* dissociation of adsorbed CH₃CNHCH₂ into adsorbed CH₃CNHCH and H on Ru(101̄5): r2SCAN+rVV10//rev-vdW-DF2 (remark: not checked against measurements) reaction energy for separately adsorbed reactants and products -0.37 eV